crystal	space group	case	functional	remark	result
single N-for-O substitution in a low-density model of amorphous InGaZnO4 at 5.24 g/cm³	-	O site, bond lengths before defect formation: 1.83 Å to Ga, 1.98 Å to Zn, 2.05 Å to In, εF at CBM, vs. ½N2 and ½O2	HSE06	a learned potential made the glass; not checked against measurements, and a related check on crystals missed; a single hole may be bound too weakly; one site in one model	formation energy at charge 0 4.60 eV
SiH2Br on the (321) surface of molybdenum	-	-	rev-vdW-DF2	this method missed its lab check	ΔEf (vs. SiH4(g), HBr(g), H2(g)) -3.28 eV
TiC	Fm-3m	neutral C vacancy	PBEsol on r2SCAN geometries	not checked against measurements	E_f (diamond reference) 0.67 eV
Ti(cyclo[CCHCHCHCH]) adsorbed on Si-terminated C54-TiSi2(111) precovered with 2.2 Ti(Cp) per nm²	-	1.82 nm² surface supercell	r2SCAN+rVV10//rev-vdW-DF2	the same calculation in rev-vdW-DF2 missed its lab check on clean surfaces	formation energy relative to Ti(s), CH4(g) and H2(g) 5.37 eV
interstitial oxygen in amorphous indium gallium zinc oxide (In:Ga:Zn = 1:1:2)	-	peroxide-type site, coordination in charge state 0: O_a (Zn 2.01 Å, In 2.17 Å), O_b (Zn 1.97 Å, In 2.29 Å), Fermi level: CBM, reference: ½O2	r2SCAN	a learned potential made the glass; not checked against measurements, and a related check on crystals missed; one site in one model; includes a lasting rearrangement of the glass	formation energy at charge -2 -1.18 eV
interstitial O in amorphous In-Ga-Zn oxide (In:Ga:Zn = 5:1:6)	-	at a site where it rests at charge 0 as a peroxide ion, with O bonded to Zn at 2.00 Å, In at 2.18 Å, and O bonded to Zn at 2.05 Å, In at 2.20 Å, In at 2.34 Å, Fermi level at the conduction band minimum, against ½O2	r2SCAN	a learned potential made the glass; not checked against measurements, and a related check on crystals missed; one site in one model; includes a lasting rearrangement of the glass	formation energy at charge -2 -0.62 eV
NH2 on the (10-11) surface of ruthenium	-	-	optB88-vdW//rev-vdW-DF2	the same calculation in rev-vdW-DF2 missed its lab check	formation energy relative to NH3(g) and H2(g) -1.02 eV
atomic Ti adsorbed on Si/Ti-terminated Ti5Si3(0001)	-	-	rev-vdW-DF2	this method missed its lab check	ΔEf (reference: Ti(s)) 0.00 eV